Computed values

Formula, Theory, Result
"Sn-doped a-Ti0.50Si0.50/Si contact sample 23 (dopant on Si site 4, layer 2, coordination: 2 Ti + 3 Si)", "r2SCAN (VASP, relaxed)", E_seg (bulk → site) -0.99 eV; shift in the Schottky barrier for electrons -0.00598 eV; V_doped − V_undoped 8.37 Å3
"indium impurity occupying silicon site 1 in plane 2, surrounded by 4 Si, at an amorphous Ti0.33Si0.67 contact on silicon (sample 2)", "r2SCAN (our DFT code, unrelaxed)", E_seg (bulk → site) -0.118 eV; shift in the Schottky barrier for electrons 0.320 eV
"Se_Ge defect at film site 35 of the a-Ti0.50(Si,Ge)0.50/Si0.5Ge0.5 contact (coordinated by 6 Ti and 2 Ge, wide sample 10)", "r2SCAN (VASP, relaxed)", E_seg (bulk → site) -2.54 eV; shift in the Schottky barrier for electrons -0.0129 eV; V_doped − V_undoped -1.69 Å3
"phosphorus impurity occupying silicon site 1 in plane 4, surrounded by 4 Si, at an amorphous Hf0.50Si0.50 contact on silicon (sample 3)", HSE06+SOC, E_seg (bulk → site) -0.404 eV; shift in the Schottky barrier for electrons -0.396 eV
"As for Si in plane 4 (site 3, with 4 Si as neighbours) at a contact of amorphous Ti0.50Si0.50 on Si, wide sample 1", "r2SCAN (VASP, relaxed)", E_seg (bulk → site) -0.347 eV; shift in the Schottky barrier for electrons -0.219 eV; V_doped − V_undoped -0.767 Å3
"Si-site In at the junction of amorphous Ti0.50(Si,Ge)0.50 with Si0.5Ge0.5 (sample no. 4, layer 3, site no. 1, local environment: 3 Ge, 1 Si)", "r2SCAN (VASP, relaxed, spin orbit: False)", E_seg (bulk → site) -0.558 eV; shift in the Schottky barrier for electrons 0.285 eV; V_doped − V_undoped 3.55 Å3
"Si-site Ga at the junction of amorphous Ti0.50(Si,Ge)0.50 with Si0.5Ge0.5 (sample no. 17, layer 3, site no. 1, local environment: 3 Ge, 1 Si)", HSE06+SOC, E_seg (bulk → site) -0.468 eV; shift in the Schottky barrier for electrons 0.593 eV
"Sb_Ge at film site 5 of the a-Ti0.50(Si,Ge)0.50/Si0.5Ge0.5 contact (wide sample 9, neighbors: 2 Ti, 2 Ge, 2 Si)", HSE06+SOC, E_seg (bulk → site) -1.24 eV; shift in the Schottky barrier for electrons -0.0266 eV
"interstitial B in an amorphous Ti0.50Si0.50 contact film on Si (site 1, coordinated to 1 Ti, sample 22)", "r2SCAN (VASP, relaxed)", E_seg (bulk → site) 0.172 eV; shift in the Schottky barrier for electrons -0.00961 eV; V_doped − V_undoped 4.75 Å3
"P substituting for Si in plane 1 of the interface between Si0.5Ge0.5 and amorphous Ti0.62(Si,Ge)0.38 (site 4, 2 Ti and 3 Ge neighbors, sample 1)", "PET-MAD (a learned potential, unrelaxed)", E_seg (bulk → site) -0.649 eV
"S substituting for Si in plane 4 (site 6, 4 Si neighbors) at the a-Ti0.50Si0.50/Si interface, wide sample 8", "PET-MAD (a learned potential, unrelaxed)", E_seg (bulk → site) -0.422 eV
substitutional Se on Si site 2 (3 Ti and 3 Si neighbours) in plane 1 of the a-Ti0.50Si0.50/Si contact (wide sample 4), "PET-MAD (a learned potential, unrelaxed)", E_seg (bulk → site) -1.16 eV
"P-doped a-Ti0.50Si0.50/Si contact sample 11 (dopant on Si site 1, layer 2, coordination: 1 Ti + 4 Si)", HSE06+SOC, E_seg (bulk → site) -0.488 eV; shift in the Schottky barrier for electrons -0.135 eV
"S replacing Ge at site 1 of an amorphous Ti0.50(Si,Ge)0.50 film in contact with Si0.5Ge0.5 (sample 1, coordination: 1 Ti, 3 Ge, 1 Si)", "PET-MAD (a learned potential, unrelaxed)", E_seg (bulk → site) -1.05 eV
"Si-site Al at the junction of amorphous Ti0.50(Si,Ge)0.50 with Si0.5Ge0.5 (sample no. 3, layer 4, site no. 1, local environment: 1 Ge, 3 Si)", HSE06+SOC, E_seg (bulk → site) -0.233 eV; shift in the Schottky barrier for electrons 0.624 eV
"gallium impurity occupying silicon site 1 in plane 3, surrounded by 4 Si, at an amorphous Ti0.50Si0.50 contact on silicon (sample 7)", "r2SCAN (VASP, relaxed, k points: 4)", E_seg (bulk → site) -0.827 eV; shift in the Schottky barrier for electrons 0.402 eV; V_doped − V_undoped 2.01 Å3